Computed values

formula & case & functional & remark & NQCC C_Q for ¹⁷O [MHz] & asymmetry parameter η of the electric field gradient tensor \\
\hline
indium gallium oxide (amorphous, 2 In per 1 Ga) & O atom (bonded to 3 In and 1 Ga at 1.90 to 2.31 Å), defect-free, quenched sample 5 & r2SCAN meta-GGA & such values missed their lab check; a learned potential made the glass & -2.43 & 0.61 \\